{"formula": "Rh7Ga", "sg": "Fm-3m", "case": "neutral Ga monovacancy (V_{Ga}), simulation box of 32 atoms", "xc": "r2SCAN", "average nearest-neighbor outward relaxation at the defect site [Å]": -0.031, "largest atomic shift in the host crystal [Å]": 0.031}
{"formula": "InGaAl2N4", "sg": "I-42m", "xc": "HISS", "theoretical largest gap near E_F [eV]": 4.005, "theoretical gap between the highest occupied and lowest unoccupied levels [eV]": 4.005}
{"formula": "CeY3S6", "sg": "P2_1/m", "case": "(010) surface plane, 7.8-Å-thick slab", "xc": "PBEsol", "mean nearest-neighbour distance [Å]": 2.618, "extent of the slab's atomic coordinates along the surface normal [Å]": 6.677, "minimum atomic pair distance r_min [Å]": 2.519}
{"formula": "VRhNiZn", "sg": "P4mm", "case": "(110) surface plane, 3.8-Å-thick slab", "xc": "HSE06", "work function φ [eV]": 4.40}
{"formula": "Rh2Pt", "sg": "Pnma", "case": "(100) surface plane, 10.8-Å-thick slab", "xc": "PBEsol", "work function φ [eV]": 4.84}
{"formula": "Sb4CuNiC2S4", "sg": "Cm", "xc": "HSE06", "theoretical energy band gap [eV]": 0.00}
{"formula": "ordered Ga1.25Al0.75NP", "sg": "Pm", "case": "As replacing P (As_{P}) (site 2 of 4), 1 of 8 replaced", "xc": "r2SCAN", "unit-cell edge length a [Å]": 6.093, "length of lattice vector b [Å]": 3.505, "lattice constant c [Å]": 11.57, "mean distance between the dopant and its 4 nearest neighbours [Å]": 2.330, "per-atom volume change ΔV/V_0 [%]": 0.792}
{"formula": "VNi2Al3", "sg": "P4/mmm", "case": "(110) surface plane, 7.8-Å-thick slab", "xc": "rMS-RPBEl", "work function φ [eV]": 4.50}
{"formula": "Mg2Hf2Pt3", "sg": "R3m", "case": "Pb replacing Mg (Pb_{Mg}) (13-fold site), 1 of 8 replaced", "xc": "r2SCAN", "unit-cell edge length a [Å]": 4.545, "lattice constant c [Å]": 22.07, "mean distance between the dopant and its 13 nearest neighbours [Å]": 3.060, "per-atom volume change ΔV/V_0 [%]": 1.685}
{"formula": "Pt3Au", "sg": "Pm-3m", "xc": "LDA", "density of states N(E) averaged over approximately E_F ± 0.4 eV [states/eV per atom]": 1.150}
{"formula": "SrPd2GaSn", "sg": "P4/nmm", "xc": "LDA", "remark": "doubtful: it includes the strain energy of another functional's geometry", "enthalpy of formation [eV/atom]": -0.73}
{"formula": "ScHfAg", "sg": "Pnma", "xc": "r2SCAN", "unit-cell edge length a [Å]": 6.391, "length of lattice vector b [Å]": 3.191, "lattice constant c [Å]": 12.26, "density ρ [g/cm³]": 8.804, "mean nearest-neighbour distance [Å]": 2.986, "minimum atomic pair distance r_min [Å]": 2.967}
{"formula": "Sr3Sn2GeF18", "sg": "R32", "xc": "r2SCAN", "formation energy referenced to the P312 phases of SrSnF6 and SrGeF6 [meV per atom]": 1.131}
{"formula": "Ba2Ga3Si", "sg": "Fmmm", "case": "In replacing Si (In_{Si}), 1 of 4 replaced", "xc": "HSE06", "density of states N(E) averaged over approximately E_F ± 0.4 eV [states/eV per atom]": 0.376}
{"formula": "ScPd12Sn3", "sg": "P4/mmm", "case": "neutral Sn monovacancy (V_{Sn}) (site 1 of 2), simulation box of 32 atoms", "xc": "r2SCAN", "density of states N(E) averaged over approximately E_F ± 0.4 eV [states/eV per atom]": 0.620}
{"formula": "ordered Ga0.25Al0.75Sb", "sg": "Amm2", "case": "neutral Sb monovacancy (V_{Sb}) (next to 2 Al and 2 Ga), 32-atom cell, μ_i = μ_i(pure element)", "xc": "AM05", "remark": "doubtful: it includes the strain energy of another functional's geometry", "formation enthalpy [eV]": 3.25}
{"formula": "In2GaP2Sb", "sg": "Imm2", "case": "Pb replacing Ga (Pb_{Ga}), 1 of 5 replaced", "xc": "r2SCAN+rVV10", "substitution energy [eV]": 1.91}
{"formula": "B3 lithium chloride", "case": "neutral Cl monovacancy (V_{Cl}), 54-site supercell, μ_Cl at the Cl-rich limit", "xc": "PET-OMat-S (machine-learned potential)", "formation enthalpy [eV]": 3.46}
{"formula": "MoPd2", "sg": "Cmcm", "case": "(100) surface plane, 12.3-Å-thick slab", "xc": "MACE-MPA-0 (machine-learned potential)", "E_surf [J/m2]": 1.91}
{"formula": "Mg2GeSi2O8", "sg": "C2/m", "case": "(001) surface plane, 22.9-Å-thick slab", "xc": "MS1", "remark": "doubtful: it includes the strain energy of another functional's geometry", "E_surf [J/m2]": 1.59}
{"formula": "CrFe5Al4", "sg": "P4/mmm", "case": "neutral Al vacancy (8-fold site), 40-atom cell", "xc": "PBEsol", "density of states N(E) averaged over approximately E_F ± 0.4 eV [states/eV per atom]": 1.058, "spin polarization near the Fermi level [%]": -34.90, "total spin moment m_s of the cell [μ_B]": 9.077, "largest single-site spin moment (m_max) [μ_B]": 1.447}
{"formula": "FeCo2", "sg": "C2/m", "case": "(001) surface plane, 15.8-Å-thick slab", "xc": "EAM (force field)", "E_surf [J/m2]": 2.28}
{"formula": "scheelite-type barium molybdate(VI)", "case": "Ag replacing Mo (Ag_{Mo}), 1 of 4 replaced", "xc": "MVS", "total spin moment m_s of the cell [μ_B]": 3, "largest single-site spin moment (m_max) [μ_B]": 0.592}
{"formula": "tetragonal iron hemiboride", "sg": "I4/mcm", "case": "(101) surface plane, 6.4-Å-thick slab", "xc": "MS2", "work function φ [eV]": 4.24, "experimental value": "Fe2B (I4/mcm): work function 3.3 eV"}
{"formula": "NaIBr2", "sg": "P6_3/mmc", "case": "Se replacing Br (Se_{Br}), 1 of 16 replaced", "xc": "r2SCAN+D3(BJ)-ATM", "total spin moment m_s of the cell [μ_B]": 1, "largest single-site spin moment (m_max) [μ_B]": 0.306}
{"formula": "Rb5H3Cl2", "sg": "C2/m", "case": "(100) surface plane, 6.2-Å-thick slab", "xc": "PBEsol", "EA [eV]": 1.28}
{"formula": "YScAgHg3", "sg": "P1", "xc": "PBEsol", "remark": "doubtful: the cell and its end members may not have kept one structure", "formation energy referenced to the C2/m phases of YScAg4 and YScHg4 [meV per atom]": 2.985}
{"formula": "Pt3Ni5", "sg": "P4/mmm", "xc": "PBEsol", "frequency of the lowest Γ-point optical mode (negative values denote imaginary frequencies) [1/cm]": 63.89}
{"formula": "Be2Si2AsP3", "sg": "Pm", "xc": "PBEsol", "v_t (polycrystal) [km s⁻¹]": 4.648, "Debye temperature from elastic wave velocities [K]": 594.7}
{"formula": "In2GeSTe2", "sg": "I4mm", "case": "(110) surface plane, 8.9-Å-thick slab", "xc": "SG4", "remark": "doubtful: it includes the strain energy of another functional's geometry", "E_surf [J/m2]": 0.22}
{"formula": "ordered CoSi1.5Ge0.5", "sg": "Pn-3m", "xc": "r2SCAN", "density ρ [g/cm³]": 5.867, "mean nearest-neighbour distance [Å]": 2.329, "unit-cell edge length a [Å]": 5.378, "mean separation ⟨d⟩ between silicon and its 4 closest neighbors [Å]": 2.329, "mean separation ⟨d⟩ between germanium and its 4 closest neighbors [Å]": 2.329}
{"formula": "Ba3Sc2WO9", "sg": "P-3m1", "xc": "DD-RSH-CAM", "theoretical largest gap near E_F [eV]": 4.946, "theoretical gap between the highest occupied and lowest unoccupied levels [eV]": 4.946}